GFN1-xTB (tight binding) gives SnSi4C5 (P3m1) (-1.2% biaxial strain in the (0001) plane) a strain energy of 5.327 meV/atom and an average in-plane stress (tensile positive) of -6.227 GPa.
PET-OMAD-S (machine-learned potential) gives Ca3AsSb (Pmm2, no. 25) (-1% (001) biaxial strain) a strain energy of 1.429 meV/atom and an average in-plane stress (tensile positive) of -0.675 GPa.
PBE predicts that cadmium telluride (P6_422, no. 181) (uniaxially strained by +2% along [0001]) has a strain energy of 1.558 meV/atom and a uniaxial stress (tension positive) of 0.802 GPa.
PET-OMat-S+D3(BJ) (machine-learned potential) predicts that Tl8C4Te2SeS (R3m, no. 160) (-1% (11-20) biaxial strain) has a strain energy of 1.622 meV/atom and an average in-plane stress (tensile positive) of -1.030 GPa.